DFT results

gas-phase DEA reaction ScI$_{2}$(OH) + e⁻ → ScI(OH)⁻ + I | CCSD(T)//ωB97X-D3(BJ) (remark: not checked against measurements) | thermodynamic threshold (T = 0 K) 2.56 eV
hydrogen interstitial (H_i) in a-In-Ga-Zn-O with In:Ga:Zn = 3:2:1, 174-atom supercell, sample 4 | HSE06 + transition-state theory with r2SCAN prefactors (remark: a learned potential made the glass; the activation energy is too high, to judge by measurements) | log10 of the defect diffusivity in cm²/s, charge +1, 100 °C -17.6 | log10 of the defect diffusivity in cm²/s, charge +1, 200 °C -14.3 | log10 of the defect diffusivity in cm²/s, charge +1, 300 °C -12.2 | log10 of the defect diffusivity in cm²/s, charge +1, 400 °C -10.7
alpha-quartz SiO$_{2}$ [P3$_{2}$21, #154], Mg$_{Si}$-F$_{i}$ pair, charge -2, spin 1/2, about C1 symmetry, nucleus: Si with 4 O at 1.64 to 1.69 Å and 1 F at 1.77 Å, 1.67 Å from the atom with the most spin | PBEsol on HSE06 geometries (remark: the isotropic part lacks core polarization) | A$_{iso}$(²⁹Si) 35.3 MHz | anisotropic ²⁹Si hyperfine constant b (A∥ = a + 2b) -0.82 MHz
isolated H adatom on W(110) | PBEsol (remark: not checked against measurements) | ΔE$_{ads}$ from the free atom (negative = exothermic) -3.219 eV